{"formula": "BePb3SSe3", "sg": "Cm, #8", "xc": "HISS", "electron effective mass [mₑ]": 0.40}
{"formula": "SnGe4Te5", "sg": "Cm", "case": "+2% uniaxial strain along [100], other dimensions held", "xc": "PBEsol", "remark": "doubtful", "electron effective mass [mₑ]": 0.21}
{"formula": "HgMg5Se4Te2", "sg": "P3m1, #156", "xc": "r2SCAN", "electron effective mass [mₑ]": 0.17}
{"formula": "intermetallic Zr2Pd2InBi", "sg": "I-42d, #122", "xc": "PBEsol", "remark": "doubtful", "electron effective mass [mₑ]": 0.52}
{"formula": "TeO2", "sg": "C2/c", "xc": "PBEsol", "electron effective mass [mₑ]": 0.47}
{"formula": "intermetallic LiNbIrIn", "sg": "F-43m, #216", "xc": "r2SCAN", "electron effective mass [mₑ]": 0.34}
{"formula": "Cu2ZnO4", "sg": "I41/a", "case": "+2.4% biaxial strain in the (001) plane, other dimensions held", "xc": "PBEsol", "remark": "doubtful", "electron effective mass [mₑ]": 3.87}
{"formula": "InGa4P2As3", "sg": "Imm2", "case": "-2% uniaxial strain along [010]", "xc": "SG4", "electron effective mass [mₑ]": 0.05}
{"formula": "CBrN", "sg": "R3m", "xc": "rVV10", "electron effective mass [mₑ]": 0.85}
{"formula": "CO2", "sg": "R-3c", "case": "at 2 GPa", "xc": "LDA", "electron effective mass [mₑ]": 0.74}
{"formula": "Mg4SnSe5", "sg": "R-3m", "case": "+2.25% shear strain between [0001] and [11-20]", "xc": "PBEsol", "remark": "doubtful", "electron effective mass [mₑ]": 0.27}
{"formula": "C13H11Br2N2Sb", "sg": "Cm, #8", "case": "+2% biaxial strain in the (001) plane", "xc": "LDA", "remark": "doubtful", "electron effective mass [mₑ]": 4.11}
{"formula": "ordered Ba0.75Sr0.25O", "sg": "Amm2, #38", "xc": "r2SCAN", "electron effective mass [mₑ]": 0.46}
{"formula": "Al2C6Cl10N2S4", "sg": "P-1, #2", "xc": "HSE06+D3", "remark": "doubtful", "electron effective mass [mₑ]": 2.82}
{"formula": "AuCN", "sg": "R3m, #160", "xc": "r2SCAN+rVV10", "electron effective mass [mₑ]": 0.41}
{"formula": "AsAu3S4", "sg": "Pmn21, #31", "xc": "TASK", "remark": "doubtful", "electron effective mass [mₑ]": 1.23}
{"formula": "SeTe2Zn3", "sg": "C222, #21", "xc": "r2SCAN", "electron effective mass [mₑ]": 0.09}
{"formula": "Al6O12Sr4Te", "sg": "I-43m, #217", "xc": "r2SCAN", "electron effective mass [mₑ]": 0.38}
{"formula": "Cd4CsO2Rb3Te4", "sg": "P1, #1", "xc": "PBEsol", "electron effective mass [mₑ]": 0.18}
{"formula": "CoSb2-type IrN2", "case": "+1% uniaxial strain along [010], other dimensions held", "xc": "r2SCAN", "electron effective mass [mₑ]": 1.50}
{"formula": "Sc2AlGaN4", "sg": "Pm", "xc": "SCAN+rVV10", "electron effective mass [mₑ]": 0.33}
{"formula": "P4Pb2SiSn", "sg": "I-4, #82", "xc": "r2SCAN", "remark": "doubtful: the gap is so narrow that the bands may be inverted", "electron effective mass [mₑ]": 0.34}
{"formula": "barium strontium thallium iodide BaSrTl2I6", "sg": "R3, #146", "xc": "SCAN", "electron effective mass [mₑ]": 1.09}
{"formula": "C3H12GaN", "sg": "R3m, #160", "case": "at 6 GPa", "xc": "r2SCAN+D4", "remark": "doubtful", "electron effective mass [mₑ]": 1.59}